Calculated properties

CuNiSc<sub>4</sub>S<sub>8</sub> (space group F-43m); r2SCAN; density: 3.30 g/cm3; ΔE vs. competing phases: 81 meV/atom; E<sub>coh</sub>: 5.06 eV per atom; DOS(E<sub>F</sub>): 0.35 per eV per atom